DFT results

monoclinic Cu2 Rh1 Se4 (space group P2/m) was studied in r²SCAN+D3(BJ)-ATM, where its E_f equals -0.32 eV atom⁻¹.
tetragonal Cl2 I1 Li2 Tl1 (space group I-42m) was studied in WC, where its E_f equals -1.46 eV atom⁻¹.
Within PBEsol, orthorhombic ordered Sc0.4In0.4Ga0.2N (space group Immm) is found to have an E_f of -0.72 eV atom⁻¹.
Si7C2Ge5 (space group C2) was studied in PBEsol, where its E_f equals 0.09 eV atom⁻¹.
Within PBEsol, orthorhombic Au1 Cs2 P1 (space group Cmcm) is found to have an E_f of -0.47 eV atom⁻¹.
Within LDA, orthorhombic As1 Ga5 N2 P2 (space group Imm2) (remark: doubtful: it includes the strain energy of another functional's geometry) is found to have an E_f of -0.35 eV atom⁻¹.
Within HSE06, tetragonal ordered Cs0.25Rb0.25K0.5NaSe (space group I4mm) is found to have an E_f of -1.20 eV atom⁻¹.
Within r²SCAN+D3(BJ), monoclinic Hf2 S4 Ta1 Te2 (space group Cm) is found to have an E_f of -1.21 eV atom⁻¹.
rhombohedral Cu2 Ga1 Ni1 Sc4 (space group R-3m) was studied in PBEsol, where its E_f equals -0.44 eV atom⁻¹.
Within TPSS, Ba2As5P (space group Cm) (remark: doubtful: it includes the strain energy of another functional's geometry) is found to have an E_f of -0.69 eV atom⁻¹.
Within PBEsol, CuAgIn2Sb2S8 (space group Imm2) is found to have an E_f of -0.35 eV atom⁻¹.
Within r2SCAN, orthorhombic In1 La2 Rh2 (space group Cmce) is found to have an E_f of -0.78 eV atom⁻¹.
rhombohedral Co2 Fe6 Mn1 (space group R-3) was studied in PBEsol, where its E_f equals 0.03 eV atom⁻¹.
Within HSE06, rhombohedral Hg1 Ir3 La2 (space group R-3m) is found to have an E_f of -0.55 eV atom⁻¹.
CuBSTe (space group I212121) was studied in HSE06, where its E_f equals -0.15 eV atom⁻¹.
Within HSE06, orthorhombic Mo1 Ni1 Si1 (space group Pnma) (remark: doubtful: it includes the strain energy of another functional's geometry) is found to have an E_f of -0.48 eV atom⁻¹.
A two-dimensional structure of rhombohedral Co3 Ni1 O8 (space group R-3m) (number of layers: 1) was studied in rVV10, where its E_f equals -0.93 eV atom⁻¹.
rhombohedral As2 Au3 Cs1 Rb2 (space group R-3m) was studied in r2SCAN, where its E_f equals -0.61 eV atom⁻¹.
Within SevenNet-l3i5 (machine-learned potential), Hf2N2O (space group P21/m) is found to have an E_f of -2.19 eV atom⁻¹.
Within PBEsol+D3(BJ), orthorhombic Ca2 O2 S2 Sn1 (space group Pbam) (remark: doubtful: it includes the strain energy of another functional's geometry) is found to have an E_f of -1.95 eV atom⁻¹.
Within HSE06, triclinic Al1 As2 Ga4 N3 (space group P1) is found to have an E_f of -0.45 eV atom⁻¹.
Within r2SCAN, HfO2 (space group Pmn21) is found to have an E_f of -3.89 eV atom⁻¹. In the lab, HfO2 (monoclinic, P21/c) shows a formation enthalpy of -1117.6 kJ/mol (298 K, combustion calorimetry).
Within MACE-MPA-0 (machine-learned potential), NbMo2Pt (space group Ama2) is found to have an E_f of -0.25 eV atom⁻¹.
orthorhombic Al4 Cr1 Hf1 (space group Pmma) was studied in r2SCAN, where its E_f equals -0.11 eV atom⁻¹.